According to DFT-HSE06, orthorhombic radium carbonate [Pmmn] has a calculated electronic band gap of 6.63 eV.

According to r2SCAN+U, La7Ni8ScO16(O2)8 [P1] has a largest local moment of 0.95 Bohr magnetons.

At the r2SCAN+rVV10 level, trigonal Ba2MgH6 [P-3m1] shows a ρ of 4.05 g/cm^3, an energy relative to the most stable decomposition products of -28 meV atom⁻¹ and a cohesion energy of 2.85 eV atom⁻¹.

At the DFT-r2SCAN level, rhombohedral BaHfAs2 [R-3m] shows a ρ of 7.26 g/cm^3, an energy relative to the most stable decomposition products of -26 meV atom⁻¹, a cohesion energy of 4.81 eV atom⁻¹ and a DOS(EF) of 0.12 per eV per atom.

At the the study of a defect (r2SCAN+rVV10, against HSE06's band edges) level, interstitial Cu in SrTa2Sb2O9 [R32] shows a ΔEf of the defect at midgap under optimal growth conditions for its formation of 0.72 eV and a mid-gap formation enthalpy ΔHf of the Cu interstitial (Δμ_Cu = 0 relative to the element) of 0.72 eV.

At the DFT-r2SCAN level, hexagonal K2Nb6P3S6 [P6_3/mcm] shows a cell volume per atom of 19.6 A^3/atom.

At the DFT-r2SCAN level, orthorhombic potassium tetrahydridozincate [Pnma] shows a modulus of elasticity in shear of 13 GPa and a Young modulus of 32 GPa.

At the r2SCAN+rVV10 level, tetragonal LaPt2Ga4 [I4/mmm] shows an incompressibility of 94 GPa.

According to r2SCAN+U, monoclinic La3WO7 [P2_1/m] has an E_f of -3.37 eV atom⁻¹.

At the r2SCAN+rVV10 level, CaSe2 [Pa-3] shows a magnetic moment of 0.00 μ_B/atom.

According to DFT-r2SCAN, cubic Ca2SiSe4 [Fd-3m] has an E_f of -1.37 eV atom⁻¹.

According to DFT-r2SCAN, monoclinic Lu5Cu4Zr10N20 [C2/m] has a DOS(EF) of 0.291 per eV per atom.